When AlB2-type tungsten diboride is calculated with DFT (PBEsol), the density of states within about 0.4 eV of the Fermi level is 0.428 states/eV per atom.